Calculated properties

With r²SCAN, we obtain for La2Ni4P3 (I-4m2, No. 119) a density of electronic states g(E) within roughly 0.4 eV on either side of the Fermi level of 0.359 states/eV per atom.
With r²SCAN+D3(BJ), we obtain for ZrNbSn2Te7Se (Pm, No. 6) a density of electronic states g(E) within roughly 0.4 eV on either side of the Fermi level of 0.373 states/eV per atom and an energy of mixing ΔE_mix (reference states: ZrNbSn2Te8 and ZrNbSn2Se8, both in space group Pm) of -11.44 meV per atom.
Calculations on CrMnFeNi5 (Immm) with GGA-PBEsol (remark: doubtful) yield a density of electronic states g(E) within roughly 0.4 eV on either side of the Fermi level of 0.892 states/eV per atom, a spin polarisation near the Fermi level of -26.68 %, a VRH shear modulus G of 110.7 GPa, a Hill-averaged Young's modulus of 281.8 GPa, a maximum zone-centre vibrational frequency of the computational cell of 309.8 cm-1 and a maximum site-projected spin moment of 2.853 μB.
With rMS-RPBEl, we obtain for NiAs-type aluminum phosphide a density of electronic states g(E) within roughly 0.4 eV on either side of the Fermi level of 0.154 states/eV per atom.
Calculations on P on the S site (P_{S}) in Ti3S (Cmcm, No. 63) (substituted fraction x = 1/6) with r²SCAN yield a density of electronic states g(E) within roughly 0.4 eV on either side of the Fermi level of 0.734 states/eV per atom.
With LDA (VWN), we obtain for TiV5 (P2/m, No. 10) a density of electronic states g(E) within roughly 0.4 eV on either side of the Fermi level of 1.640 states/eV per atom.
Calculations on FeInGaO4 (Imma, No. 74) with GGA-PBEsol yield a density of electronic states g(E) within roughly 0.4 eV on either side of the Fermi level of 0.347 states/eV per atom, a spin polarisation near the Fermi level of -94.95 % and a maximum site-projected spin moment of 3.506 μB.
With r²SCAN+SOC, we obtain for TiPtNiZn (I-4m2) (remark: doubtful: the average over energy may be far from the value at the Fermi level itself, and can even change the other way) a density of electronic states g(E) within roughly 0.4 eV on either side of the Fermi level of 0.570 states/eV per atom.